Calculated properties

Q: What does rev-vdW-DF2//r2SCAN+rVV10 give for the removal of one surface atom as GeCl2(g) on Ge(100)-(2×1), with one H on each dimer atom, after adsorbing 2.3 HCl per nm² (1.28 nm² cell) (remark: not checked against measurements; a rebuilt layer, which a real surface needn't reach; an upper bound)?
A: The removal energy at the easiest site found, with any ligands taken from the surface is 2.09 eV.

Q: What does r2SCAN+rVV10 give for the removal of one surface atom as SiCl4(g) on H-passivated 4H-SiC(0001), one H per surface Si, after H→Cl exchange of 12.2 atoms per nm² (lateral cell area of 0.98 nm²) (remark: not checked against measurements; a rebuilt layer, which a real surface needn't reach; an upper bound; on the hexagonally stacked one of this polytype's two terraces)?
A: The removal energy at the easiest site found, with any ligands taken from the surface is 6.48 eV.